Calculated properties

With DFT-r2SCAN, we obtain for Be4CaPt4 (No. 139) a mean atomic volume of 14 Å^3/atom.
With DFT-r2SCAN, we obtain for CrCuO5P (No. 15) a ρ_calc of 4.48 g/cm3, an energy above the convex hull of competing phases of 12 meV per atom and a cohesive energy per atom of 5.14 eV/atom.
With DFT-r2SCAN, we obtain for Ge3O10Ti2 (No. 31) a heat of formation of -2.4 eV/atom.
Calculations on alpha-HMnO2 with DFT-r2SCAN yield a magnetization M of 0.0 μ_B/atom.
With PET-OMat corrected by r²SCAN+U, we obtain for CeO6Sr2Zr (No. 14) (temperature: 2400) a mean linear thermal expansion coefficient from 300 to 2400 K by molecular dynamics with a DFT-corrected potential of 12.9 10⁻⁶/K.
Calculations on AlSc4Si4Zr (No. 63) with DFT-PBE yield a mean atomic volume of 19 Å^3/atom.
Calculations on B2EuOs2 (No. 70) with DFT-r2SCAN yield a theoretical energy gap of 0.0 eV.
With DFT-PBE, we obtain for F2LiRb (No. 15) a magnetization M of 0.0 μ_B/atom.
With a learned potential, on a structure that the potential relaxed and DFT didn't, we obtain for P3Sc2 (No. 31) a volume after relaxation with a machine-learning interatomic potential instead of DFT of 18.27 Å^3/atom, a formation energy from a machine-learning potential on its own relaxed structure without DFT relaxation of -1.247 eV/atom and a ML-potential decomposition energy (negative if stable, structure relaxed by the potential and not by DFT) of 61 meV per atom.
With DFT-r2SCAN, we obtain for As4Ge2Li6Mg7 (No. 156) a magnetization M of 0.0 μ_B/atom.
With r²SCAN+rVV10, we obtain for A7 P a heat of formation of 0.1 eV/atom. Measurements on P (red, triclinic) find a formation enthalpy of -17.6 kJ/mol (298 K).
With DFT-HSE06, we obtain for AuI2Tl (No. 140) a heat of formation of -0.4 eV/atom.